[DFT-PBE] BaFeCoAs2 (space group I-4m2), Ni-for-Fe substitution, 1 of 5 replaced (remark: doubtful: the average over energy may be far from the value at the Fermi level itself, and can even change the other way): mean density of states in a window of roughly ±0.4 eV centred on E_F = 0.750 states/eV per atom
[PBE+D3(BJ)] CdZnGeO4 (space group Pmma): mean atomic volume = 12.1 Å3/atom
[optB86b-vdW] YCBr (space group C2/m), sheet, 2 layers: mean density of states in a window of roughly ±0.2 eV centred on E_F = 0.267 states/eV per atom
[DFT-r2SCAN] Ti9WGe6 (space group Amm2): mean density of states in a window of roughly ±0.4 eV centred on E_F = 0.722 states/eV per atom
[DFT (LDA)] ordered In0.5Ga0.5Se (space group Cm), nanosheet, 4-layer slab: calculated direct band gap = 1.348 eV
[DFT-PBE] ZrTiVN3 (space group P3m1), neutral antisite Zr on the vanadium sublattice, 24-atom supercell, elemental reference states: E_f = -1.18 eV
[DFT-PBE] ordered Sn1.5Ge0.5SiN4 (space group C2), Al-for-Si substitution, 1 of 4 replaced (remark: doubtful): net μ_spin per cell = 0.447 μ_B, maximum atom-resolved spin moment = 0.105 μ_B
[PBE+D3(BJ)] gamma-InSe (space group R3m): lattice parameter along the a axis = 4.038 Å, unit cell dimension c = 24.92 Å, density = 5.487 g/cm³, average nearest-neighbor distance ⟨d_NN⟩ = 2.662 Å, mean interlayer distance = 8.307 Å [experimental value: a = 4.02, c = 25.05 Å (rhombohedral), density 5.53 g/cm³ (rhombohedral)]